formula, symmetry, case, functional, "distance from Sb to its nearest atom (in the bulk, charge 0) [Å]", "Löwdin charge of Sb (in the bulk, charge 0) [e]", "relaxation volume (in the bulk, charge 0) [Å³]"
gallium arsenide (GaAs), No. 216, "substitutional Sb on the As site at the Ga-core 30° Shockley partial, Burgers vector 1/6⟨112⟩, line along ⟨110⟩, glide plane (111), core structure: glide set, with its core atoms paired along the line, one defect per 16.0 Å of line", DFT-r2SCAN, 2.59, 0.22, 11.3